| Formula | Case | Theory | Remark | Energy of mixing from CrNbSe4 and CrNbS4 as such sheets [meV/atom] |
|---|---|---|---|---|
| CrNbSe2S2 | isolated sheet | MACE-MPA-0 (machine-learned potential) | doubtful: the cell and its end members may not have kept one structure | 8.032 |